DFT (r2SCAN) gives Ac<sub>5</sub>Ni<sub>2</sub>Pd<sub>2</sub>In intermetallic [P2/m, No. 10] a shear modulus of 18 GPa and a Young's modulus of 49 GPa.
DFT (PBEsol) gives Zr3O [P321] a shear modulus of 62 GPa and a Young's modulus of 161 GPa.
DFT (LDA) predicts that samarium ruthenium silicide (SmRu<sub>2</sub>Si<sub>2</sub>) [I4/mmm, No. 139] has a shear modulus of 86 GPa and a Young's modulus of 220 GPa.
DFT (r2SCAN) predicts that Pt<sub>5</sub>Cd<sub>3</sub> intermetallic [I4/mmm, No. 139] has a shear modulus of 58 GPa and a Young's modulus of 158 GPa.
r2SCAN+U predicts that TaSn<sub>8</sub>Cr<sub>7</sub>YAs<sub>7</sub>O<sub>48</sub> [Cmm2, No. 35] has a shear modulus of 113 GPa and a Young's modulus of 289 GPa.
DFT (r2SCAN) gives Ba<sub>4</sub>MgC<sub>4</sub>N<sub>8</sub>F<sub>2</sub> [P2<sub>1</sub>/c, No. 14] a shear modulus of 26 GPa and a Young's modulus of 68 GPa.
DFT (r2SCAN) gives silver neptunium oxide (AgNpO<sub>4</sub>) [R-3m, No. 166] a shear modulus of 19 GPa and a Young's modulus of 53 GPa.
r2SCAN+rVV10 predicts that B1 yttrium antimonide has a shear modulus of 41 GPa and a Young's modulus of 102 GPa.
r2SCAN+U predicts that GeW<sub>9</sub>O<sub>30</sub> [P-1, No. 2] has a shear modulus of 45 GPa and a Young's modulus of 99 GPa.
r2SCAN+U predicts that Ni<sub>2</sub>V<sub>2</sub>O<sub>7</sub> (nickel pyrovanadate) [P2<sub>1</sub>/c, No. 14] has a shear modulus of 58 GPa and a Young's modulus of 150 GPa.
DFT (r2SCAN) gives zinc beryllium selenide (Zn<sub>2</sub>BeSe<sub>3</sub>) [Cmc2<sub>1</sub>, No. 36] a shear modulus of 36 GPa and a Young's modulus of 93 GPa.
DFT (r2SCAN) predicts that Ag<sub>5</sub>Sb<sub>4</sub>O<sub>12</sub> [R3m, No. 160] has a shear modulus of 65 GPa and a Young's modulus of 168 GPa.
DFT (PBEsol) gives WSi<sub>2</sub> (tungsten disilicide) [C2/m, No. 12] a shear modulus of 179 GPa and a Young's modulus of 427 GPa. When WSi2 (I4/mmm) is measured, the shear modulus is 204 GPa and the Young's modulus is 468 GPa.
DFT (r2SCAN) predicts that potassium gold arsenide (K<sub>2</sub>AuAs) [Cmcm, No. 63] has a shear modulus of 11 GPa and a Young's modulus of 28 GPa.
DFT (r2SCAN) gives KBa<sub>4</sub>CaB<sub>3</sub>O<sub>9</sub>Te [I4/mcm, No. 140] a shear modulus of 17 GPa and a Young's modulus of 47 GPa.
r2SCAN+rVV10 predicts that Cs<sub>3</sub>SiB<sub>11</sub>H<sub>2</sub> [C2/m, No. 12] has a shear modulus of 27 GPa and a Young's modulus of 70 GPa.
DFT (r2SCAN) gives Co21Cu6Al25Ge2 [Pmmm] a shear modulus of 104 GPa and a Young's modulus of 259 GPa.
r2SCAN+rVV10 predicts that Ag<sub>2</sub>BaSiSe<sub>4</sub> [I222, No. 23] has a shear modulus of 17 GPa and a Young's modulus of 45 GPa.
r2SCAN+U+rVV10 gives calcium nickel oxide (CaNi<sub>4</sub>O<sub>8</sub>) [R-3m, No. 166] a shear modulus of 60 GPa and a Young's modulus of 153 GPa.
DFT (r2SCAN) predicts that lithium palladium oxide (LiPd<sub>3</sub>O<sub>4</sub>) [Pmmm, No. 47] has a shear modulus of 35 GPa and a Young's modulus of 97 GPa.
DFT (r2SCAN) predicts that Zr<sub>5</sub>Sc<sub>2</sub>GeSe<sub>14</sub> [P-1, No. 2] has a shear modulus of 22 GPa and a Young's modulus of 53 GPa.
r2SCAN+D4 predicts that SiSe<sub>2</sub> (silicon diselenide) [C2/c, No. 15] has a shear modulus of 13 GPa and a Young's modulus of 33 GPa.
DFT (r2SCAN) predicts that barium tungsten boride (BaW<sub>4</sub>B<sub>4</sub>) [I-42m, No. 121] has a shear modulus of 36 GPa and a Young's modulus of 88 GPa.
DFT (r2SCAN) gives strontium yttrium zirconium nitride (SrY<sub>2</sub>Zr<sub>6</sub>N<sub>9</sub>) [P-31m, No. 162] a shear modulus of 151 GPa and a Young's modulus of 367 GPa.